At the HSE06 (partly with r2SCAN force constants) + T-matrix level, C on O's site in monoclinic ZrO2 (space group P21/c) (threefold O site, charge -2) (remark: not checked against measurements; the defect's scattering is probably a little low; a charged defect's resonance can depend on the cell's size; the host's anharmonic force constants fit less well than usual) shows a lowest resonance frequency of phonon scattering from scattering phase shifts, sharp and broad resonances alike of 2.9 THz.

At the rev-vdW-DF2 level, the conversion of one adsorbed H2O2 to 2 adsorbed OH species on the iridium (111) surface precovered by CO at an areal density of 7.8 per nm² (1.03 nm² cell) (remark: this method missed its lab check on clean surfaces' barriers; the layer rearranges into a higher form than its reference, and a lower one may exist; any barrier to entering the layer is left out) shows a transition-state energy referenced to the vapour-phase reactant of -0.31 eV.

According to transition-state theory with Eckart tunneling on r2SCAN-D4//ωB97X-D3(BJ), the gas-phase protolysis TaF5 + CH3CH2OH → Ta(CH3CH2O)F4 + HF (remark: the same calculation in ωB97M-V missed its lab check on rates; overstated, as the saddle lies below the reactants) has a log10(k∞/cm³ molecule⁻¹ s⁻¹) at 100 °C of -12.3, a log10(k∞/cm³ molecule⁻¹ s⁻¹) at 200 °C of -12.8, a log10(k∞/cm³ molecule⁻¹ s⁻¹) at 300 °C of -13.1 and a log10(k∞/cm³ molecule⁻¹ s⁻¹) at 400 °C of -13.2.

At the r2SCAN+rVV10 level, the removal of one surface atom as GeF2(g) on H-terminated Ge(100)-(2×1), one H per dimer atom, with 2.3 HF per nm² adsorbed (1.28 nm² cell) (remark: not checked against measurements; a rebuilt layer, which a real surface needn't reach; an upper bound) shows an energy cost of removal at the easiest site found, with any ligands abstracted from the surface of 1.46 eV.

At the r2SCAN level, InAs (space group F-43m) (under a constant hydrostatic pressure of 8 GPa, in shear on (111) along [11-2], other stresses relaxed, stress and strain counted from the hydrostatic state) shows a minimum eigenvalue of the acoustic tensor at 21% shear strain of 5.2 GPa.

According to PBEsol, the band of the Ru-F stretch of F bonded to Ru and W (mixed with the skeletal bend at W bonded to five F and three Ru; one mode per cell) at the reacting site after the step WF6 → WF5* + F* on adsorbate-free Ru(0001) (1.0 nm² cell) (remark: such values missed their lab check in r2SCAN+rVV10; the product may have lower forms) has a wave number (harmonic) of 313 cm⁻¹.

At the r2SCAN level, a single interstitial Ru atom in a-SrTiO3 (charge +1, Fermi level at mid-gap, mean over cells' lowest sites) (remark: not checked against measurements; a learned potential made the glass) shows a solution energy with bulk ruthenium as the reference state of 1.90 eV and a solution energy (atomic Ru reference) of -4.37 eV.

According to rev-vdW-DF2, the band of the Si-O stretch of OH bonded to Si (mixed with the bend of OH bonded to Si; motion of the slab's own bonds; 8 modes per cell) at the reacting site before the step O-H* + SiPh(OMe)3 → O-SiPh(OMe)2* + MeOH on (101)-oriented alpha-cristobalite SiO2 with 4.9 Q3 Si-OH surface sites per nm² (1.6 nm² cell) (remark: not checked against measurements) has a surface-normal component of the infrared intensity per cell of 530 km/mol.

At the HISS level, an O self-interstitial paired with In-site W in monoclinic InGaZnO4 (IGZO) (space group P2/m) (with its cations ordered, on the In site with 6 O neighbours at a mean 2.19 Å, net spin 0 μB at charge +1 and 1 μB at charge 0, in a metastable form at charge +1) (remark: such values missed their lab check) shows a ΔE_rel at q = +1, initial geometry q = 0 of 1.10 eV, a Huang–Rhys factor S for relaxation in charge state +1 from the geometry of charge state 0 of 29, an energy of the effective phonon mode at charge +1, 1D configuration coordinate for the +1/0 transition of 33 meV, a ΔE_rel at q = 0, initial geometry q = +1 of 1.14 eV, a Huang–Rhys factor S for relaxation in charge state 0 from the geometry of charge state +1 of 31 and an energy of the effective phonon mode at charge 0, 1D configuration coordinate for the +1/0 transition of 32 meV.

At the RPBE on rescaled r2SCAN geometries level, cleavage along the (110) plane of tetragonal ZrAl3 (zirconium trialuminide) (space group I4/mmm) (D023 structure, a cut that shares one atomic plane's atoms between the two sides, with Al outermost on both sides) (remark: not checked against measurements; this cut was chosen for its relaxed work, and a flat one may break fewer bonds) shows an unrelaxed work of separation (both surfaces combined) of 3.30 J/m² and a maximum traction under rigid separation (estimated at the r2SCAN peak-traction opening) of 21.3 GPa.

At the DD-RSH-CAM level, Al-site Fe in tetragonal ordered In0.5Al0.5P (space group P-4m2) shows a distance between Fe and its nearest neighbor P in the 0 charge state of 2.41 Å, an off-center displacement of Fe (charge state 0) of 0.01 Å, a distance between Fe and its nearest neighbor P in the -1 charge state of 2.46 Å and an off-center displacement of Fe (charge state -1) of 0.00 Å.

According to transition-state theory on rev-vdW-DF2//r2SCAN+rVV10, the ligand transfer O* + SiF4 → O-SiF3* + F*, which hands F to a top In atom (originally bonded to 5 O) on adsorbate-free In2O3(111) (bixbyite) (1.78 nm² cell) (remark: not checked against measurements; a higher saddle may lie on the way; the ligand ends on another atom; the saddle covers only a later part of the step) has a log10 of the kinetic constant in s⁻¹ for the adsorbed molecule passing over the barrier at 150 °C of 8.4, a log10 of the kinetic constant in s⁻¹ for the adsorbed molecule passing over the barrier at 250 °C of 9.4 and a log10 of the kinetic constant in s⁻¹ for the adsorbed molecule passing over the barrier at 350 °C of 10.0.

According to RPBE, a substitutional Hf dopant in cubic Co (cobalt) (space group Fm-3m) has a m_loc (solute) of -0.4 μ_B and a ΔM_tot (defective minus pristine cell) of -4.5 μ_B.

At the HSE06 level, a regular Al atom (as a self-trapping site) near the interface of amorphous Al2O3 on amorphous InGaZn4O7 (3.7 Å into the amorphous Al2O3 from interface 2, at a site bonded to 4 O) (remark: one site in one model) shows a net spin magnetic moment in charge state 0 of 0.00 μ_B.

According to RPBE-D3(0) on r2SCAN+rVV10 geometries, one O2 molecule on free-standing trigonal-prismatic (1H) monolayer MoS2 with a single-ring pore of three Mo and three S columns (dissociated and chemisorbed) (remark: one such state, which may not be the lowest) has a total spin moment Ms of 2 μ_B.

According to r2SCAN, an O atom (bonded to 1 In, 1 Ga and 1 Zn; 2.92 Å from the defect) at an O vacancy holding one H (charge -1; as H on metal; the missing O was bonded to 2 In and 2 Zn; nearest metals In at 2.2 Å, In at 2.3 Å, Zn at 2.4 Å, Ga at 2.9 Å and Zn at 3.0 Å) in In-Ga-Zn oxide (amorphous, 2:1:3 metal atomic ratio) (remark: such values missed their lab check; a learned potential made the glass; it may ionize in a larger cell; metals trap two of the electrons, and in HSE06 such forms are almost never as stable as charge +1) has a C_Q (e²qQ/h) of ¹⁷O of 4.75 MHz and a ηQ of 0.33.